Calculated properties

According to ωB97M-V//ωB97X-D3(BJ), CFClBr → CClBr + F (gas phase) (remark: not checked against measurements) has a BDE at 0 K of 4.20 eV.